Q: What does ωB97M-V//PBE0-D3(BJ) give for the gas-phase reaction Rh(acac)(C4H6) → Rh(C4H6) + acac (C4H6: butadiene, acac: acetylacetonato) (remark: not checked against measurements; unsure, as CCSD(T) disagrees)?
A: The bond dissociation enthalpy at 298 K is 414.2 kJ/mol, the Gibbs energy of reaction at 298 K and 1 bar is 348 kJ/mol, the Gibbs energy of reaction at 500 K and 1 bar is 301 kJ/mol and the Gibbs energy of reaction at 700 K and 1 bar is 255 kJ/mol.

Q: What does DFT-r2SCAN give for Bi-substituted SiGe (F-43m, 3.12% Bi occupancy on the Si site, 7.3×10²⁰ cm⁻³) (ordered alloy, periodic array of neutral dopants, at the undoped r2SCAN lattice, no spin-orbit coupling) (remark: not checked against measurements; the mass is rough, as the band is strongly mixed)?
A: The band velocity relative to the undoped band's (corrected for the array's band folding, at the Fermi surface) is 0.94.

Q: What does r2SCAN on r2SCAN+rVV10 geometries give for Y substituting for Hf paired with an O vacancy at the 180° domain wall on (010) in polar orthorhombic (Pca2₁) Hf0.5Zr0.5O2 (with the tetragonal pattern reversed and the polar layers in register, which is locally Pbca, cations ordered in planes that alternate along c, charge +1, defect at (0, 0, 0) and (0.25, -0.25, -0.25) of the non-polar parent's cell, 3-fold O site, one defect per 53 Å² of wall) (remark: not checked against measurements; the defect partly reverses its neighbours; the defect changes its form as the wall passes; a layer can be half reversed, so the wall's places are only nominal; the defect's form is only metastable; uncorrected for its images' field, which can attract the wall)?
A: The binding energy to the wall (positive if they attract) is -0.057 eV.

Q: What does B2GP-PLYP-D3(BJ)//ωB97X-D3(BJ) give for the gas-phase dissociative electron attachment e⁻ + LaH(vinyl)2 → LaH(vinyl) + C2H3⁻ (remark: not checked against measurements)?
A: The thermochemical threshold energy at 0 K is 2.80 eV.

Task: estimate the r2SCAN+rVV10 on rescaled rev-vdW-DF2 geometries result for one Mg dopant at a first-layer Pt lattice site of the Pt(111) slab (remark: the same calculation in rev-vdW-DF2 missed its lab check on pure metals).
Answer: substitution energy (Mg taken from solid Mg, Pt returned to solid Pt) -2.49 eV and segregation energy (from the like site 4.6 Å deep, negative if this site is favored) 0.20 eV

Task: estimate the DD-PBE0 result for molecular O2 trapped interstitially in an amorphous In/Ga/Zn oxide, In:Ga:Zn = 5:1:6 (at a site beside a void where it rests at charge 0 as a triplet O2 molecule, with O bonded to Zn at 2.41 Å, and O bonded to Zn at 2.44 Å, Zn at 2.47 Å, Fermi level at the conduction band minimum, against O2 gas) (remark: a learned potential made the glass; not checked against measurements, and a related check on crystals missed; without dispersion; one site in one model).
Answer: formation energy (charge 0) 1.37 eV, formation energy (charge -1) 0.39 eV and formation energy (charge -2) 0.00 eV

Task: estimate the CCSD(T)//ωB97X-D3(BJ) result for the gas-phase ion-pair formation e⁻ + 1,3-C4F6 → CF2CFCFCF⁺ (rearranged) + F⁻ + e⁻ (parent molecule: hexafluoro-1,3-butadiene) (remark: not checked against measurements).
Answer: thermochemical threshold energy at 0 K 9.27 eV

Task: estimate the HSE06 ΔSCF on r2SCAN+rVV10 geometries result for a surface C atom (bonded to 3 H, and to C of the adsorbate; 1.4 Å above the adsorbate-free surface's top heavy atom) beside reacted acetone (turned into C4H9O (with CH3 from the slab, on Si)) on CH3-terminated amorphous SiO2 (4.1 Si-CH3 nm⁻²) (coverage 0.69 per nm²) (remark: its lab check passed, but had no case like this; one small patch, and a learned potential made the glass; other products may be lower).
Answer: core-level C 1s binding energy (from the vacuum level of the adsorbate-free surface, calibrated to one measured line) 290.02 eV

Task: estimate the CCSD(T) with measured sublimation enthalpies result for MoF6 (g) + 3 HCOOH (g) = Mo (s) + 3 CO2 (g) + 6 HF (g).
Answer: reaction enthalpy at 298 K -1.46 eV

Task: estimate the DFT-PBEsol result for polar orthorhombic (Pca21) Hf0.5Zr0.5O2 with Sc on 6.25% of the cation sites and compensating vacancies on 1.56% of the O sites (stress-free, one quasi-random Hf15Zr15Sc2O63 cell, single domain, axis 1 the long one and 3 along the polarization as counted from fluorite) (remark: not checked against measurements).
Answer: elastic constant C11 365 GPa, elastic constant C22 377 GPa, elastic constant C33 376 GPa, elastic constant C23 128 GPa, elastic constant C13 115 GPa and elastic constant C12 147 GPa

Task: estimate the r2SCAN ΔSCF result for a Ga atom (with a share of the trapped electrons; neighbours O at 1.85, 1.91 and 1.95 Å; nearest metal Ga at 2.37 Å; 1.92 Å from the defect) at an O vacancy (charge 0; the missing O was bonded to 3 Ga; nearest metals Ga at 1.7 Å, Ga at 1.9 Å, Ga at 2.4 Å, Ga at 2.8 Å and Zn at 3.3 Å) in non-crystalline InGaZnO4 formed by cooling at 3 kelvin per picosecond (remark: not checked against measurements; a learned potential made the glass).
Answer: core-level Ga 2p binding-energy shift (relative to its element's mean in the defect-free film) -0.17 eV

Task: estimate the r2SCAN on r2SCAN+rVV10 geometries result for a surface N atom (bonded to 2 Si, and to Hf of the adsorbate; 1.5 Å below the adsorbate-free surface's top heavy atom) beside the adsorbed product of the step N-H* + N-HfCl3* → (N)2HfCl2* + HCl (earlier: HfCl4 binds at N-H and loses Cl as HCl) on β-Si3N4(0001) with 6.0 NH2 and 6.0 NH per nm² (coverage 0.67 per nm²) (remark: the product may have lower forms).
Answer: Bader charge of N (ground state) -2.12 e and Bader charge of N (with the core hole, counting its charge) -1.62 e